Calculated properties

## FeOCl (space group Pmmn, No. 59), ultrathin sheet, number of layers: 2
rev-vdW-DF2 results
remark: not the ground state
mean distance to the nearest neighbour: 2.049 Å
height between the outermost atoms: 12.98 Å
mean spacing of the layers: 7.828 Å

## MoSeTe (space group Pnma), sheet, 3 layers
r2SCAN+D3(BJ) results
mean distance to the nearest neighbour: 2.589 Å
height between the outermost atoms: 17.66 Å
mean spacing of the layers: 6.956 Å

## SnGeN2 (space group Ima2), (010) surface, 3.8 Å film
r²SCAN results
mean distance to the nearest neighbour: 1.862 Å
distance between the film's outermost nuclei: 2.254 Å
shortest distance between two atoms: 1.725 Å

## ordered GaSe0.5S0.5 (space group P-3m1, No. 164), ultrathin sheet, number of layers: 4
PBE+D3(BJ) results
mean distance to the nearest neighbour: 2.408 Å
height between the outermost atoms: 28.19 Å
mean spacing of the layers: 7.794 Å